Simulation summary

gas-phase dissociative ionization e⁻ + HfCp2Cl → HfCpCl⁺ + Cp + 2 e⁻ by B2GP-PLYP-D3(BJ)//ωB97X-D3(BJ) (remark: not checked against measurements) -> thermochemical threshold energy at 0 K 11.21 eV
dissociative electron capture by gaseous TaCl3Br to give TaCl3⁻ and atomic bromine by r2SCAN-D4//ωB97X-D3(BJ) (remark: not checked against measurements; a ground state's spin is unsure) -> thermochemical threshold energy at 0 K 2.51 eV
the gas-phase ion-pair formation e⁻ + WCl2(NH2) → WCl(NH2)⁺ + Cl⁻ + e⁻ by ωB97M-V//ωB97X-D3(BJ) (remark: not checked against measurements) -> thermochemical threshold energy at 0 K 8.34 eV
dissociative electron capture by gaseous ReBr5 to give ReBr4⁻ and atomic bromine by r2SCAN-D4//ωB97X-D3(BJ) (remark: not checked against measurements) -> thermochemical threshold energy at 0 K -0.95 eV
gas-phase dissociative electron attachment e⁻ + GaMe2Cl → GaMe2⁻ + Cl by CCSD(T)//ωB97X-D3(BJ) (remark: not checked against measurements) -> thermochemical threshold energy at 0 K 3.68 eV
dissociative electron capture by gaseous ScCl2Br to give ScCl2⁻ and atomic bromine by CCSD(T)//ωB97X-D3(BJ) (remark: not checked against measurements; spin-contaminated) -> thermochemical threshold energy at 0 K 3.01 eV
gas-phase ion-pair formation e⁻ + W(vinyl)F5 → W(vinyl)F4⁺ + F⁻ + e⁻ by B2GP-PLYP-D3(BJ)//ωB97X-D3(BJ) (remark: not checked against measurements) -> thermochemical threshold energy at 0 K 9.02 eV
the gas-phase dissociative electron attachment e⁻ + SiH2F(NsBu2) → SiH2(NsBu2) + F⁻ by PBE0-D3(BJ)//ωB97X-D3(BJ) (remark: not checked against measurements) -> thermochemical threshold energy at 0 K 3.18 eV
the gas-phase dissociative electron attachment e⁻ + Mo(PhEt)2 → Mo(PhEt)⁻ + PhEt, PhEt: ethylbenzene by ωB97M-V//ωB97X-D3(BJ) (remark: not checked against measurements) -> thermochemical threshold energy at 0 K 3.14 eV
gas-phase dissociative electron attachment e⁻ + GeHMeCl → GeHMe + Cl⁻ by B2GP-PLYP-D3(BJ)//ωB97X-D3(BJ) (remark: not checked against measurements) -> thermochemical threshold energy at 0 K -0.40 eV
gas-phase DI channel e⁻ + MoO2(NH2)2 → 2e⁻ + MoO(NH2)2⁺ + O by ωB97M-V//ωB97X-D3(BJ) (remark: not checked against measurements) -> thermochemical threshold energy at 0 K 13.58 eV
process CBr3I(g) + e⁻ → CBr2I(g) + Br⁺(g) + 2e⁻ by PBE0-D3(BJ)//ωB97X-D3(BJ) -> thermochemical threshold energy at 0 K 13.89 eV
the gas-phase dissociative ionization e⁻ + NH → N⁺ + H + 2 e⁻ by r2SCAN-D4//ωB97X-D3(BJ) (remark: not checked against measurements) -> thermochemical threshold energy at 0 K 18.22 eV
dissociation of an isolated SeO2Br2 molecule into SeOBr2 and O⁻ upon capture of a free electron by ωB97M-V//ωB97X-D3(BJ) (remark: not checked against measurements) -> thermochemical threshold energy at 0 K 0.72 eV
gas-phase dissociative electron attachment e⁻ + Se(NMe2)(OH) → Se(OH)⁻ + NMe2 by PBE0-D3(BJ)//ωB97X-D3(BJ) (remark: not checked against measurements) -> thermochemical threshold energy at 0 K 0.51 eV
gas-phase electron-impact dissociative ionization e + C3F3 → CF2C⁺ + CF + 2e, parent molecule: trifluoropropargyl radical by ωB97M-V//ωB97X-D3(BJ) (remark: not checked against measurements) -> thermochemical threshold energy at 0 K 15.89 eV
gas-phase dissociative electron attachment e⁻ + GeCl3(Me-amd) → GeCl2(Me-amd) + Cl⁻, Me-amd: N,N'-dimethylacetamidinato by ωB97M-V//ωB97X-D3(BJ) (remark: not checked against measurements) -> thermochemical threshold energy at 0 K 0.17 eV
gas-phase dissociative electron attachment e⁻ + CH3C≡CH → CH2C≡CH⁻ + H, parent molecule: propyne by PBE0-D3(BJ)//ωB97X-D3(BJ) (remark: not checked against measurements) -> thermochemical threshold energy at 0 K 2.83 eV
gas-phase dissociative electron attachment e⁻ + GaMe2(PH3) → GaMe2⁻ + PH3 by PBE0-D3(BJ)//ωB97X-D3(BJ) (remark: not checked against measurements) -> thermochemical threshold energy at 0 K -0.52 eV
electron-induced dipolar dissociation of gaseous PtF4 into F⁻ and PtF3⁺ by CCSD(T)//ωB97X-D3(BJ) (remark: not checked against measurements; a ground state's spin is unsure) -> thermochemical threshold energy at 0 K 11.28 eV
gas-phase DEA channel SiF3(SH) + e⁻ → SiF3⁻ + SH by PBE0-D3(BJ)//ωB97X-D3(BJ) (remark: not checked against measurements) -> thermochemical threshold energy at 0 K 1.74 eV
gas-phase dissociative electron attachment e⁻ + MgH(vinyl) → Mg(vinyl)⁻ + H by r2SCAN-D4//ωB97X-D3(BJ) (remark: not checked against measurements) -> thermochemical threshold energy at 0 K 1.98 eV
the gas-phase dissociative electron attachment e⁻ + GaMe2(CH2SiMe3) → GaMe2 + CH2SiMe3⁻ by r2SCAN-D4//ωB97X-D3(BJ) (remark: not checked against measurements) -> thermochemical threshold energy at 0 K 2.38 eV
gas-phase dissociative electron attachment e⁻ + dmap → (CH3)2NCH2CHO + CH3⁻, parent molecule: 1-dimethylamino-2-propoxyl radical by ωB97M-V//ωB97X-D3(BJ) (remark: not checked against measurements) -> thermochemical threshold energy at 0 K 0.39 eV
gas-phase dissociative electron attachment e⁻ + MoCp2H2 → MoCpH2 + Cp⁻ by B2GP-PLYP-D3(BJ)//ωB97X-D3(BJ) (remark: not checked against measurements) -> thermochemical threshold energy at 0 K 3.64 eV
gas-phase DEA channel SiF3(NCO) + e⁻ → SiF3⁻ + NCO by CCSD(T)//ωB97X-D3(BJ) (remark: not checked against measurements) -> thermochemical threshold energy at 0 K 3.15 eV
gas-phase DI channel e⁻ + Ir(O)H → 2e⁻ + IrO⁺ + H by ωB97M-V//ωB97X-D3(BJ) (remark: not checked against measurements) -> thermochemical threshold energy at 0 K 12.33 eV
gas-phase dissociative electron attachment e⁻ + AlMe2(OEt) → AlMe(OEt)⁻ + CH3 by ωB97M-V//ωB97X-D3(BJ) (remark: not checked against measurements) -> thermochemical threshold energy at 0 K 2.45 eV
gas-phase dissociative electron attachment e⁻ + GaMe2(tBu) → GaMe2 + tBu⁻ by ωB97M-V//ωB97X-D3(BJ) (remark: not checked against measurements) -> thermochemical threshold energy at 0 K 2.86 eV
the gas-phase ion-pair formation e⁻ + MoCpCl(CO)2 → MoCp(CO)2⁺ + Cl⁻ + e⁻ by B2GP-PLYP-D3(BJ)//ωB97X-D3(BJ) (remark: not checked against measurements; a ground state's spin is unsure) -> thermochemical threshold energy at 0 K 7.52 eV
formation of rearranged O2CH⁺ from Al(O2CH) by electron impact in the gas phase (other products: Al + 2e⁻) by CCSD(T)//ωB97X-D3(BJ) (remark: not checked against measurements) -> thermochemical threshold energy at 0 K 12.93 eV
dissociative electron ionisation of isolated MoBr2(CO)4 (products: MoBr2(CO)3, CO⁺, 2 e⁻) by B2GP-PLYP-D3(BJ)//ωB97X-D3(BJ) (remark: not checked against measurements; a ground state's spin is unsure) -> thermochemical threshold energy at 0 K 15.00 eV